Simulation summary

BeB2C2 [Pmmn] by r2SCAN+rVV10 -> net magnetic moment 0.00 μB per atom
Al4LaSi3 [C2/m] by DFT (r2SCAN) -> net magnetic moment 0.00 μB per atom
NbLaO [P21/m] by DFT (r2SCAN) -> net magnetic moment 0.00 μB per atom
NiCa4O5 [Pmmn] by r2SCAN+U (remark: the magnetic order is undecided) -> net magnetic moment 0.00 μB per atom
Tc6Ti2Mn3Cu3Ca2O24 [P1] by r2SCAN+U -> net magnetic moment 0.10 μB per atom
ScZnPS [P3m1] by DFT (r2SCAN) -> net magnetic moment 0.00 μB per atom
Sn5CoNa2 [C2] by DFT-PBEsol -> net magnetic moment 0.00 μB per atom
BiAg2IO6 [C2/m] by r2SCAN+rVV10 -> net magnetic moment 0.00 μB per atom
TiTa2O8 [F222] by DFT (r2SCAN) -> net magnetic moment 0.00 μB per atom
CuSi2N3 [Cmc21] by r2SCAN+rVV10 -> net magnetic moment 0.00 μB per atom
Y5Si2 [P21/m] by DFT (r2SCAN) (remark: the magnetic order is undecided) -> net magnetic moment 0.52 μB per atom
SnCr2BaS5 [P-1] by DFT (r2SCAN) (remark: the magnetic order is undecided) -> net magnetic moment 0.33 μB per atom
ZrZnO3 [P21] by DFT (r2SCAN) -> net magnetic moment 0.00 μB per atom
ZrNi2ZnO5 [P21/c] by r2SCAN+U (remark: the magnetic order is undecided) -> net magnetic moment 0.22 μB per atom
TiPb2O6 [P321] by r2SCAN+rVV10 -> net magnetic moment 0.00 μB per atom
GaMn2TiC2 [P63/mmc] by DFT-PBEsol -> net magnetic moment 0.00 μB per atom
W3Zn2O8 [P63mc] by r2SCANh -> net magnetic moment 0.00 μB per atom
Rh4O3 [P-4m2] by DFT (r2SCAN) (remark: the magnetic order is undecided) -> net magnetic moment 0.03 μB per atom
YBaGe2 [P21/m] by DFT (r2SCAN) (remark: the magnetic order is undecided) -> net magnetic moment 0.07 μB per atom
ScTh2Ca [Pmmn] by DFT (r2SCAN) -> net magnetic moment 0.00 μB per atom
GaMgTbLa [F-43m] by DFT (r2SCAN) (remark: 4f moments left out) -> net magnetic moment 0.00 μB per atom
NbGe3 [P42/mnm] by DFT (r2SCAN) -> net magnetic moment 0.00 μB per atom
Tc2MnSr3O9 [C2/c] by r2SCAN+U -> net magnetic moment 0.00 μB per atom
Sn3UPm [Pmmn] by DFT (r2SCAN) (remark: 4f moments left out) -> net magnetic moment 0.00 μB per atom